formula & system & functional & remark & energy of the W_Ru–V_Ru pair relative to the most stable W state there [eV] \\
\hline
W diffusion along the coincidence interface of Ru(0001) with Ta-terminated WC-type TaN(0001) & matched at 16:13 surface cells, rotated by 13.9°, TaN strained by 2.2% and 2.2% & RPBE & the same calculation in r2SCAN missed its lab check; an idealized interface; metastable, as the host can rebuild around the defect & 1.33 \\